Relaxed structures from a DFT study of interstitial Ag at the Lomer edge dislocation in Si (Fd-3m)

They can include metastable forms and reference structures, such as a clean host or a free molecule. Learned potentials proposed many of the starting structures, and made any amorphous part.

The defect in the dipole's cell (AgSi560, charge +1), relaxed in r2SCAN:
561
Lattice="19.118 -19.3038 -1.9265 19.1181 19.3038 1.9234 0 0 15.3992" pbc="T T T"
Si 19.207 -17.248 -0.002
Si 21.222 -15.866 -0.004
Si 17.404 -15.833 -0.001
Si 15.892 -11.682 -0.003
Si 19.628 -11.74 -0.003
Si 23.468 -11.734 -0.004
Si 12.125 -11.556 -0.002
Si 25.448 -10.371 -0.005
Si 10.193 -10.292 -0.002
Si 14.049 -10.294 -0.003
Si 17.782 -10.321 -0.003
Si 21.551 -10.347 -0.004
Si 8.273 -6.474 -0.002
Si 12.112 -6.474 -0.003
Si 15.821 -6.313 -0.003
Si 19.522 -6.198 -0.004
Si 23.384 -6.176 -0.008
Si 27.338 -6.052 -0.011
Si 31.284 -6.052 -0.011
Si 10.192 -5.239 -0.002
Si 6.49 -5.025 -0.002
Si 13.895 -5.025 -0.003
Si 17.572 -4.818 -0.004
Si 21.385 -4.81 -0.006
Si 25.276 -4.753 -0.018
Si 33.346 -4.753 -0.017
Si 29.311 -4.609 -0.034
Si 9.002 -1.247 -0.003
Si 11.383 -1.248 -0.002
Si 5.417 -0.767 -0.002
Si 14.967 -0.767 -0.004
Si 1.554 -0.711 -0.003
Si 18.831 -0.712 -0.004
Si 22.687 -0.671 -0.007
Si 35.935 -0.671 -0.008
Si 26.572 -0.514 -0.019
Si 32.049 -0.515 -0.019
Ag 29.31 -0.846 1.061
Si 18.859 -18.592 1.922
Si 17.585 -14.481 1.925
Si 21.398 -14.496 1.922
Si 19.536 -13.105 1.922
Si 23.398 -13.136 1.921
Si 15.83 -12.991 1.924
Si 10.193 -9.013 1.923
Si 14.047 -9.011 1.923
Si 17.779 -8.986 1.922
Si 21.547 -8.957 1.921
Si 25.445 -8.937 1.921
Si 29.311 -8.931 1.92
Si 8.261 -7.748 1.923
Si 12.124 -7.748 1.923
Si 15.891 -7.624 1.922
Si 19.623 -7.564 1.921
Si 23.465 -7.572 1.921
Si 27.374 -7.488 1.92
Si 10.192 -3.995 1.923
Si 6.584 -3.725 1.923
Si 13.801 -3.725 1.922
Si 17.378 -3.463 1.921
Si 21.193 -3.443 1.921
Si 25.103 -3.375 1.913
Si 33.52 -3.376 1.913
Si 29.313 -3.218 1.92
Si 8.505 -2.479 1.922
Si 11.88 -2.48 1.923
Si 4.99 -2.099 1.923
Si 15.394 -2.099 1.921
Si 19.183 -2.053 1.921
Si 23.024 -2.019 1.921
Si 35.597 -2.019 1.92
Si 26.935 -1.873 1.926
Si 31.685 -1.875 1.926
Si 7.94 1.894 1.922
Si 12.444 1.893 1.922
Si 3.943 2.021 1.923
Si 16.443 2.021 1.922
Si 20.297 2.055 1.922
Si 24.083 2.113 1.93
Si 34.539 2.113 1.928
Si 27.614 2.499 1.943
Si 31.007 2.498 1.944
Si 10.192 3.11 1.922
Si 6.047 3.342 1.922
Si 14.338 3.342 1.922
Si 18.281 3.438 1.922
Si 22.099 3.47 1.925
Si 25.685 3.732 1.925
Si 32.936 3.732 1.924
Si 29.311 4.003 1.927
Si 8.256 7.482 1.922
Si 12.129 7.481 1.922
Si 16.035 7.569 1.922
Si 19.876 7.564 1.922
Si 23.611 7.622 1.921
Si 27.379 7.748 1.922
Si 10.193 8.924 1.921
Si 14.055 8.932 1.922
Si 17.953 8.956 1.922
Si 21.722 8.983 1.921
Si 25.454 9.01 1.922
Si 23.682 12.991 1.921
Si 16.12 13.127 1.919
Si 19.98 13.105 1.921
Si 18.118 14.494 1.92
Si 21.931 14.486 1.921
Si 19.204 -17.249 3.848
Si 21.22 -15.867 3.846
Si 17.399 -15.838 3.849
Si 15.893 -11.68 3.849
Si 19.629 -11.74 3.847
Si 23.468 -11.734 3.846
Si 12.126 -11.555 3.85
Si 25.448 -10.371 3.846
Si 10.193 -10.293 3.849
Si 14.049 -10.294 3.848
Si 17.783 -10.32 3.848
Si 21.551 -10.346 3.846
Si 8.273 -6.474 3.848
Si 12.112 -6.474 3.848
Si 15.822 -6.313 3.847
Si 19.523 -6.199 3.847
Si 23.386 -6.172 3.847
Si 27.34 -6.041 3.847
Si 31.282 -6.041 3.847
Si 10.192 -5.24 3.848
Si 6.49 -5.025 3.848
Si 13.895 -5.025 3.848
Si 17.572 -4.818 3.847
Si 21.385 -4.81 3.848
Si 9.002 -1.247 3.847
Si 11.383 -1.247 3.848
Si 5.414 -0.767 3.848
Si 14.97 -0.767 3.847
Si 1.548 -0.711 3.849
Si 18.837 -0.711 3.847
Si 22.705 -0.668 3.849
Si 35.917 -0.668 3.848
Si 7.547 0.544 3.848
Si 12.837 0.544 3.847
Si 3.609 0.668 3.848
Si 16.776 0.668 3.847
Si 20.644 0.712 3.847
Si 28.116 1.236 3.844
Si 30.506 1.236 3.845
Si 10.192 4.571 3.847
Si 6.17 4.74 3.847
Si 14.214 4.739 3.847
Si 18.106 4.808 3.847
Si 8.232 6.035 3.847
Si 12.153 6.034 3.847
Si 16.105 6.167 3.848
Si 19.968 6.199 3.848
Si 23.674 6.313 3.848
Si 27.387 6.475 3.848
Si 31.235 6.475 3.848
Si 17.956 10.345 3.847
Si 21.724 10.318 3.846
Si 25.456 10.292 3.847
Si 14.059 10.367 3.848
Si 16.039 11.731 3.847
Si 19.879 11.739 3.847
Si 23.612 11.68 3.846
Si 12.13 11.815 3.847
Si 22.125 15.84 3.847
Si 18.31 15.861 3.847
Si 20.32 17.251 3.846
Si 25.277 -4.746 3.852
Si 33.345 -4.747 3.852
Si 29.311 -4.585 3.896
Si 26.628 -0.53 3.863
Si 31.994 -0.531 3.862
Si 24.501 0.777 3.854
Si 34.121 0.777 3.852
Si 21.919 4.822 3.85
Si 25.603 5.028 3.852
Si 33.019 5.028 3.851
Si 29.311 5.247 3.853
Si 18.854 -18.594 5.771
Si 17.583 -14.484 5.773
Si 21.397 -14.496 5.771
Si 19.534 -13.106 5.772
Si 23.397 -13.136 5.771
Si 15.826 -12.995 5.772
Si 10.193 -9.013 5.774
Si 14.048 -9.011 5.773
Si 17.779 -8.986 5.773
Si 21.547 -8.957 5.771
Si 25.445 -8.935 5.771
Si 29.311 -8.928 5.77
Si 8.261 -7.749 5.774
Si 12.124 -7.748 5.773
Si 15.891 -7.624 5.773
Si 19.623 -7.565 5.772
Si 23.465 -7.572 5.772
Si 27.373 -7.486 5.774
Si 10.192 -3.994 5.772
Si 6.583 -3.724 5.773
Si 13.802 -3.724 5.772
Si 17.382 -3.462 5.771
Si 21.206 -3.439 5.772
Si 25.151 -3.341 5.772
Si 33.471 -3.342 5.772
Si 29.311 -3.091 5.787
Si 8.504 -2.479 5.772
Si 11.881 -2.48 5.773
Si 4.988 -2.1 5.773
Si 15.397 -2.099 5.771
Si 19.19 -2.054 5.772
Si 23.045 -2.021 5.772
Si 35.576 -2.021 5.771
Si 27.044 -1.893 5.776
Si 31.578 -1.893 5.776
Si 7.94 1.894 5.772
Si 12.445 1.893 5.772
Si 3.941 2.02 5.773
Si 16.444 2.02 5.772
Si 20.3 2.055 5.772
Si 24.09 2.106 5.779
Si 34.532 2.106 5.777
Si 27.621 2.477 5.771
Si 31.001 2.476 5.772
Si 10.192 3.11 5.772
Si 6.046 3.342 5.772
Si 14.339 3.342 5.772
Si 18.283 3.437 5.772
Si 22.105 3.466 5.774
Si 25.696 3.719 5.771
Si 32.926 3.719 5.77
Si 29.311 3.989 5.769
Si 8.256 7.482 5.772
Si 12.129 7.482 5.772
Si 16.035 7.569 5.772
Si 19.875 7.564 5.773
Si 23.61 7.624 5.773
Si 27.378 7.748 5.774
Si 10.193 8.925 5.773
Si 14.055 8.933 5.773
Si 17.952 8.956 5.773
Si 21.72 8.984 5.772
Si 25.454 9.01 5.773
Si 23.682 12.991 5.772
Si 16.118 13.131 5.774
Si 19.98 13.105 5.773
Si 18.118 14.494 5.774
Si 21.93 14.485 5.772
Si 19.203 -17.25 7.695
Si 21.219 -15.867 7.695
Si 17.395 -15.842 7.696
Si 15.89 -11.684 7.698
Si 19.629 -11.739 7.696
Si 23.468 -11.733 7.695
Si 12.124 -11.559 7.696
Si 25.448 -10.369 7.696
Si 10.193 -10.294 7.698
Si 14.048 -10.296 7.697
Si 17.78 -10.323 7.697
Si 21.551 -10.346 7.696
Si 8.272 -6.474 7.698
Si 12.113 -6.473 7.697
Si 15.822 -6.312 7.697
Si 19.525 -6.197 7.696
Si 23.391 -6.168 7.695
Si 27.347 -6.032 7.696
Si 31.275 -6.033 7.696
Si 10.192 -5.239 7.697
Si 6.49 -5.024 7.698
Si 13.895 -5.025 7.697
Si 17.574 -4.817 7.696
Si 21.388 -4.809 7.696
Si 25.282 -4.741 7.695
Si 33.34 -4.742 7.695
Si 29.311 -4.57 7.701
Si 9.002 -1.247 7.697
Si 11.383 -1.247 7.697
Si 5.413 -0.767 7.698
Si 14.971 -0.767 7.696
Si 1.544 -0.711 7.698
Si 18.841 -0.711 7.696
Si 22.712 -0.668 7.697
Si 35.91 -0.667 7.695
Si 26.654 -0.542 7.7
Si 31.969 -0.542 7.7
Si 7.546 0.543 7.697
Si 12.838 0.543 7.697
Si 3.607 0.667 7.698
Si 16.778 0.667 7.696
Si 20.649 0.71 7.696
Si 24.519 0.766 7.697
Si 34.104 0.767 7.696
Si 28.12 1.24 7.692
Si 30.502 1.239 7.693
Si 10.192 4.571 7.697
Si 6.17 4.74 7.697
Si 14.215 4.739 7.697
Si 18.107 4.808 7.697
Si 21.921 4.82 7.698
Si 25.606 5.022 7.696
Si 33.016 5.022 7.695
Si 29.311 5.235 7.695
Si 8.231 6.035 7.697
Si 12.153 6.035 7.697
Si 16.105 6.167 7.697
Si 19.969 6.197 7.698
Si 23.677 6.309 7.696
Si 27.39 6.469 7.696
Si 31.232 6.47 7.695
Si 17.956 10.346 7.698
Si 21.724 10.318 7.698
Si 25.456 10.293 7.697
Si 14.058 10.368 7.697
Si 16.039 11.731 7.699
Si 19.88 11.739 7.698
Si 23.612 11.68 7.697
Si 12.131 11.818 7.701
Si 22.12 15.841 7.697
Si 18.297 15.865 7.698
Si 20.312 17.25 7.696
Si 18.856 -18.593 9.62
Si 17.585 -14.482 9.617
Si 21.397 -14.497 9.619
Si 19.535 -13.105 9.619
Si 23.397 -13.137 9.619
Si 15.825 -12.997 9.624
Si 10.193 -9.013 9.622
Si 14.047 -9.011 9.621
Si 17.78 -8.986 9.621
Si 21.549 -8.956 9.62
Si 25.447 -8.933 9.621
Si 29.311 -8.925 9.62
Si 8.261 -7.748 9.622
Si 12.124 -7.748 9.622
Si 15.891 -7.625 9.621
Si 19.624 -7.564 9.62
Si 23.466 -7.569 9.62
Si 27.374 -7.481 9.621
Si 10.192 -3.994 9.622
Si 6.583 -3.724 9.622
Si 13.802 -3.724 9.622
Si 17.383 -3.462 9.621
Si 21.208 -3.438 9.62
Si 25.154 -3.343 9.619
Si 33.468 -3.343 9.619
Si 29.311 -3.105 9.624
Si 8.504 -2.479 9.622
Si 11.881 -2.48 9.622
Si 4.987 -2.1 9.623
Si 15.397 -2.099 9.621
Si 19.191 -2.054 9.621
Si 23.047 -2.022 9.62
Si 35.574 -2.022 9.619
Si 27.05 -1.898 9.62
Si 31.572 -1.898 9.62
Si 7.939 1.894 9.622
Si 12.445 1.893 9.622
Si 3.941 2.02 9.622
Si 16.445 2.02 9.621
Si 20.301 2.054 9.62
Si 24.096 2.1 9.62
Si 34.527 2.101 9.619
Si 27.619 2.479 9.611
Si 31.003 2.478 9.612
Si 10.192 3.109 9.621
Si 6.045 3.342 9.621
Si 14.339 3.341 9.622
Si 18.284 3.437 9.621
Si 22.109 3.462 9.621
Si 25.696 3.72 9.621
Si 32.926 3.72 9.62
Si 29.311 3.989 9.619
Si 8.256 7.483 9.622
Si 12.129 7.483 9.622
Si 16.035 7.57 9.622
Si 19.875 7.565 9.621
Si 23.614 7.62 9.622
Si 27.379 7.745 9.62
Si 10.193 8.927 9.623
Si 14.055 8.934 9.623
Si 17.952 8.957 9.622
Si 21.723 8.981 9.622
Si 25.455 9.008 9.621
Si 23.681 12.992 9.621
Si 16.113 13.135 9.622
Si 19.978 13.107 9.622
Si 18.114 14.495 9.622
Si 21.929 14.486 9.622
Si 19.207 -17.249 11.544
Si 21.221 -15.866 11.545
Si 17.404 -15.833 11.542
Si 15.892 -11.681 11.546
Si 19.628 -11.74 11.544
Si 23.467 -11.735 11.544
Si 12.124 -11.556 11.546
Si 25.447 -10.372 11.543
Si 10.193 -10.292 11.547
Si 14.049 -10.294 11.547
Si 17.782 -10.321 11.546
Si 21.55 -10.348 11.544
Si 8.272 -6.474 11.547
Si 12.112 -6.474 11.547
Si 15.822 -6.313 11.546
Si 19.524 -6.198 11.545
Si 23.39 -6.168 11.545
Si 27.347 -6.032 11.547
Si 31.275 -6.032 11.547
Si 10.192 -5.239 11.547
Si 6.49 -5.025 11.547
Si 13.895 -5.025 11.546
Si 17.573 -4.818 11.545
Si 21.388 -4.809 11.544
Si 25.282 -4.74 11.543
Si 33.34 -4.741 11.543
Si 29.311 -4.567 11.548
Si 9.002 -1.247 11.547
Si 11.383 -1.247 11.547
Si 5.413 -0.767 11.547
Si 14.971 -0.767 11.546
Si 1.545 -0.711 11.547
Si 18.84 -0.711 11.545
Si 22.709 -0.668 11.543
Si 35.913 -0.668 11.542
Si 26.648 -0.546 11.542
Si 31.974 -0.546 11.542
Si 7.546 0.544 11.547
Si 12.838 0.544 11.546
Si 3.607 0.667 11.547
Si 16.777 0.668 11.546
Si 20.647 0.711 11.544
Si 24.515 0.766 11.543
Si 34.108 0.767 11.542
Si 28.121 1.229 11.524
Si 30.501 1.228 11.525
Si 10.192 4.571 11.546
Si 6.17 4.74 11.546
Si 14.215 4.739 11.546
Si 18.107 4.807 11.545
Si 21.919 4.822 11.542
Si 25.609 5.019 11.547
Si 33.013 5.019 11.547
Si 29.311 5.24 11.54
Si 8.232 6.035 11.546
Si 12.153 6.034 11.546
Si 16.106 6.166 11.546
Si 19.969 6.198 11.545
Si 23.679 6.307 11.548
Si 27.388 6.471 11.547
Si 31.234 6.471 11.546
Si 17.955 10.347 11.547
Si 21.724 10.318 11.546
Si 25.456 10.292 11.546
Si 14.057 10.371 11.547
Si 16.037 11.734 11.547
Si 19.879 11.739 11.546
Si 23.613 11.679 11.546
Si 12.129 11.823 11.547
Si 22.119 15.842 11.546
Si 18.296 15.866 11.546
Si 20.311 17.249 11.546
Si 27.631 2.482 13.433
Si 30.991 2.481 13.433
Si 18.869 -18.591 13.47
Si 17.584 -14.482 13.47
Si 21.397 -14.496 13.47
Si 19.535 -13.105 13.47
Si 23.397 -13.136 13.47
Si 15.827 -12.994 13.47
Si 10.193 -9.013 13.472
Si 14.047 -9.011 13.471
Si 17.779 -8.986 13.471
Si 21.546 -8.959 13.469
Si 25.443 -8.939 13.467
Si 29.311 -8.931 13.468
Si 8.261 -7.748 13.472
Si 12.124 -7.748 13.472
Si 15.891 -7.625 13.471
Si 19.623 -7.565 13.47
Si 23.464 -7.574 13.466
Si 27.37 -7.492 13.463
Si 10.192 -3.994 13.472
Si 6.583 -3.725 13.472
Si 13.802 -3.725 13.471
Si 17.381 -3.462 13.47
Si 21.203 -3.44 13.469
Si 25.145 -3.342 13.468
Si 33.477 -3.343 13.468
Si 29.311 -3.097 13.479
Si 8.504 -2.479 13.471
Si 11.881 -2.48 13.472
Si 4.989 -2.1 13.472
Si 15.395 -2.099 13.471
Si 19.188 -2.054 13.47
Si 23.039 -2.02 13.468
Si 35.582 -2.02 13.467
Si 27.033 -1.886 13.474
Si 31.589 -1.887 13.474
Si 7.94 1.894 13.471
Si 12.444 1.893 13.471
Si 3.943 2.021 13.471
Si 16.443 2.021 13.47
Si 20.297 2.055 13.469
Si 24.081 2.111 13.458
Si 34.541 2.111 13.457
Si 10.192 3.11 13.471
Si 6.046 3.342 13.471
Si 14.338 3.342 13.471
Si 18.282 3.438 13.47
Si 22.099 3.471 13.467
Si 25.696 3.715 13.475
Si 32.926 3.715 13.475
Si 29.311 4.001 13.472
Si 8.256 7.482 13.47
Si 12.129 7.481 13.471
Si 16.036 7.568 13.47
Si 19.876 7.563 13.47
Si 23.611 7.623 13.47
Si 27.379 7.747 13.47
Si 10.193 8.925 13.469
Si 14.056 8.931 13.469
Si 17.953 8.955 13.47
Si 21.721 8.983 13.47
Si 25.455 9.009 13.471
Si 23.681 12.991 13.47
Si 16.114 13.135 13.472
Si 19.979 13.106 13.471
Si 18.115 14.495 13.47
Si 21.929 14.485 13.471
Si 7.548 0.544 15.397
Si 12.836 0.544 15.396
Si 3.612 0.668 15.397
Si 16.772 0.668 15.396
Si 20.634 0.713 15.395
Si 24.461 0.796 15.391
Si 34.161 0.795 15.39
Si 28.072 1.286 15.403
Si 30.55 1.284 15.404
Si 10.192 4.571 15.396
Si 6.17 4.74 15.396
Si 14.214 4.739 15.396
Si 18.106 4.808 15.396
Si 21.92 4.821 15.396
Si 25.606 5.025 15.395
Si 33.015 5.025 15.395
Si 29.311 5.243 15.399
Si 8.232 6.035 15.396
Si 12.153 6.034 15.396
Si 16.105 6.167 15.396
Si 19.969 6.198 15.396
Si 23.676 6.311 15.394
Si 27.389 6.474 15.396
Si 31.233 6.475 15.395
Si 17.958 10.344 15.395
Si 21.724 10.318 15.395
Si 25.456 10.293 15.396
Si 14.061 10.364 15.394
Si 16.04 11.728 15.393
Si 19.88 11.739 15.395
Si 23.613 11.679 15.395
Si 12.133 11.811 15.389
Si 22.122 15.841 15.396
Si 18.3 15.864 15.395
Si 20.315 17.25 15.395
